Calculated properties

We ran PBEsol on the (11$\bar{2}$0) facet of Ag$_2$AuSr (R3m, No. 160) (film thickness 9.3 Å) and found that its density of states within about 0.2 eV of the Fermi level is 0.391 states/eV per atom.

We ran r2SCAN+SOC on the (100) surface of W2B3 (Imm2) (4.5 Å film) and found that its density of states within about 0.2 eV of the Fermi level is 0.388 states/eV per atom.

We ran WC on the (100) facet of PdV$_4$ (Fmmm, No. 69) (film thickness 7.7 Å) and found that its density of states within about 0.2 eV of the Fermi level is 1.276 states/eV per atom.

When a (11$\bar{2}$0) thin film of Cu$_2$AgRu (slab thickness of about 8 Å) is calculated with PBEsol, the density of states within about 0.2 eV of the Fermi level is 0.778 states/eV per atom and the spin polarisation near the Fermi level is 4.04 %.